{"compound": "lithium hexafluoroarsenate(V)", "space_group": "Fm-3m", "method": "GGA-PBE", "V/N [Å³/atom]": 14}
{"compound": "ErPdIn", "space_group": "P-62m", "method": "GGA-PBE", "E_f [eV/atom]": -0.8}
{"compound": "EuCu4Al8", "space_group": "I4/mmm", "method": "r²SCAN", "magnetization M [μB/atom]": 0.0}
{"compound": "SrMgSiS4", "space_group": "I-4", "method": "HSEsol", "computed minimum direct band gap [eV]": 3.76, "D_calc [g/cm3]": 2.78}
{"compound": "Na4AgF3", "space_group": "P63/mmc", "method": "r²SCAN", "magnetization M [μB/atom]": 0.0}
{"compound": "Ca4BiBr5", "space_group": "Cmmm", "method": "r2SCAN+rVV10", "E_f [eV/atom]": -2.0}
{"compound": "LiInTiO4", "space_group": "Imma", "method": "r²SCAN", "D_calc [g/cm3]": 4.68, "E_hull (compound itself excluded from the hull) [meV per atom]": 95, "cohesive energy [eV/atom]": 5.36}
{"compound": "LiLuW2O8", "space_group": "I-4", "method": "r²SCAN", "V/N [Å³/atom]": 12}
{"compound": "CsCl-type GdZn", "method": "r²SCAN", "bulk modulus [GPa]": 62}
{"compound": "Nb2Br7F3", "space_group": "C2", "system": "gap: G0W0", "method": "the Bethe-Salpeter equation (on r2SCAN's bands, from G0W0's gap)", "computed optical gap (first bright exciton, based on the G₀W₀ band gap) [eV]": 2.48}
{"compound": "LiAg2RhF6", "space_group": "R-3", "method": "r²SCAN", "magnetization M [μB/atom]": 0.0}
{"compound": "CoH2F4(HF2)", "space_group": "P-1", "method": "r2SCAN+U", "D_calc [g/cm3]": 2.38}